DFT results

| Formula | Space group | System | Functional | Result | observed |
|---|---|---|---|---|---|
| trigonal Ca3PtGa3Sn2 | P31m | Zn at the Sn position, on 1 of 6 sublattice sites | HSE06 | density of states within about 0.4 eV of the Fermi level 0.297 states/eV per atom | - |
| orthorhombic PdNiIn4 | Fmmm | neutral In interstitial, 24-atom simulation cell | HSE06 | density of states within about 0.4 eV of the Fermi level 0.338 states/eV per atom | - |
| WIr3 | Pm-3m | - | r2SCAN | density of states within about 0.4 eV of the Fermi level 0.721 states/eV per atom | - |
| orthorhombic Pt2Al | Pnma | Zn at the Al position, on 1 of 8 sublattice sites | PBEsol | density of states within about 0.4 eV of the Fermi level 0.375 states/eV per atom | - |
| rhombohedral Nb3Mo4 | R3m | - | HSE06 | density of states within about 0.4 eV of the Fermi level 0.470 states/eV per atom | - |
| tetragonal YRuIrSi2 | I-4m2 | Pd at the Ru position, doped with 11.1% palladium | HSE06 | density of states within about 0.4 eV of the Fermi level 0.271 states/eV per atom | - |
| tetragonal Y3TaPd12 | P4/mmm | neutral vacant Pd site (site 2 of 5), 32-atom simulation cell | r2SCAN | density of states within about 0.4 eV of the Fermi level 0.251 states/eV per atom | - |
| CoPdNi6 | Cmmm | Au substituting for Ni (site 3 of 3), 1 in 24 | r²SCAN+rVV10 | density of states within about 0.4 eV of the Fermi level 0.982 states/eV per atom; spin polarisation near the Fermi level -71.05 %; net spin moment of the cell 26.14 μB; largest spin moment on one atom 2.013 μB | - |
| Cu2Sb-type MnAlGe | - | - | PBEsol | density of states within about 0.4 eV of the Fermi level 0.560 states/eV per atom; spin polarisation near the Fermi level -41.14 %; largest spin moment on one atom 1.757 μB | ordered moment = 1.7 μB (Cu2Sb type, for Mn, M(I) site) |
| monoclinic MnCoFe2Pt4Pd2Ni2 | Pm | - | OFR2 | density of states within about 0.4 eV of the Fermi level 0.918 states/eV per atom; spin polarisation near the Fermi level -32.44 %; largest spin moment on one atom 3.460 μB | - |
| SrAg8Ga4 | C2/m | neutral Ag vacancy (10-fold site), 26-atom cell | PBEsol+D3(BJ) | density of states within about 0.4 eV of the Fermi level 0.331 states/eV per atom | - |
| V2W3CN4 | Amm2 | - | r2SCAN | density of states within about 0.4 eV of the Fermi level 0.367 states/eV per atom | - |